When TlGeI3 (Pnma) is calculated with HSE06, the calculated band-gap energy is 2.5 eV.

When monoclinic K2AgMnCl6 (C2/m, monoclinic) is calculated with HSE06, the calculated band-gap energy is 0.0 eV.

We ran HSE06 on orthorhombic La(SeO3)Cl (Pnma, orthorhombic) and found that its calculated band-gap energy is 6.1 eV.

When tetragonal Ba2Cu3AmO6 (P4/mmm, tetragonal) is calculated with HSE06, the calculated band-gap energy is 1.7 eV.

When Pd8ZnAl2 (C2/m) is calculated with r2SCAN, the calculated band-gap energy is 0.0 eV.

We ran r2SCAN on trigonal Ba3MgPu2O9 (P-3m1, trigonal) and found that its calculated band-gap energy is 1.1 eV.

When LiGa2SbO6 (C2/c) is calculated with r2SCAN, the calculated band-gap energy is 2.7 eV.

When monoclinic Li3Sc2NpSe6 (C2/m, monoclinic) is calculated with r2SCAN, the calculated band-gap energy is 0.8 eV.

When Rb3UCl7 (Cm) is calculated with HSE06, the calculated band-gap energy is 3.2 eV.

We ran HSE06 on NaPaSe2S (Cmcm) and found that its calculated band-gap energy is 2.2 eV.

We ran HSE06 on tetragonal Sr2Rh3IrSb4 (P-4m2, tetragonal) and found that its calculated band-gap energy is 0.0 eV.

When tetragonal K2PdF5 (P4/mmm, tetragonal) is calculated with HSE06, the calculated band-gap energy is 2.8 eV.